r²SCAN gives trigonal In4NP2Sb in P3m1 a density of electronic states g(E) within roughly 0.2 eV on either side of the Fermi level of 0.111 states/eV per atom.